Within DFT (r2SCAN), BiOI (space group Pnma) is found to have an ε_inf of 7.03.
TbSiBO5 (space group P3_1) was studied in DFT (r2SCAN), where its ε_inf equals 3.22, its minimum optical vibrational frequency equals 83 cm^-1, its max. Gamma-point phonon frequency (incl. LO/TO splitting) equals 1169 cm^-1 and its width of the range with a negative dielectric constant within the 770–1250 cm⁻¹ window equals 79 cm^-1.
Within DFT (r2SCAN), HfRe2O9 (space group P-4m2) is found to have an ε_inf of 3.09, a lowest zone-center optical phonon frequency of -29 cm^-1 and a max. Gamma-point phonon frequency (incl. LO/TO splitting) of 1051 cm^-1.
Within DFT (r2SCAN), Sr3O2(O2) (space group Imm2) is found to have an ε_inf of 3.32, a lowest zone-center optical phonon frequency of 89 cm^-1, a max. Gamma-point phonon frequency (incl. LO/TO splitting) of 1003 cm^-1, a frequency of the softest polar mode of 89 cm^-1 and a birefringence in the static limit of 0.37.
Within DFT (r2SCAN), BiPaO4 (space group R-3m) is found to have an ε_inf of 6.19, a lowest zone-center optical phonon frequency of 51 cm^-1, a max. Gamma-point phonon frequency (incl. LO/TO splitting) of 592 cm^-1 and an average polar-mode frequency ⟨ω⟩ of 74 cm^-1.
ZnInPO4 (space group Pna2_1) was studied in DFT (r2SCAN), where its ε_inf equals 3.83.
Within DFT (r2SCAN), Li2Br3O2(ClO2) (space group P1) is found to have an ε_inf of 3.26.
CsHg2Cl5 (space group P31m) was studied in DFT (r2SCAN), where its ε_inf equals 3.26.